DFT results

Calculations on Ni(111)/quartz-structured SiO$_{2}$(0001) with r2SCAN+rVV10 (remark: this method failed a lab check: a work of adhesion's change between two substrates) yield a work of separation of 0.34 J/m², a work of adhesion (at most twice the metal's surface energy) of 0.34 J/m² and a contact angle of 150 degrees. Experimentally, Ni on SiO2 has a work of adhesion of 1.02 J/m² (liquid metal, sessile drop).
With r2SCAN+rVV10 with HSE06 band edges, we obtain for the zinc-blende ZnTe(100)/chalcopyrite MgGeAs$_{2}$(001) heterojunction (remark: not checked against measurements) a valence offset (film less substrate) of 0.35 eV and a conduction offset (film less substrate) of 0.87 eV.
Calculations on Pd in place of Ni at the interface of NiSi(001) on Si(001) (1.12×10¹⁴ per cm²) with r2SCAN meta-GGA (remark: the contact is strongly strained; an idealized interface; this method failed its lab check) yield a segregation energy (from the interior of NiSi) of -0.35 eV.
With r2SCAN+rVV10, we obtain for a perovskite LaLuO$_{3}$(100)/cubic NiAl(110) stack (remark: this method missed its lab check) a static permittivity of the film along the normal of 25.6.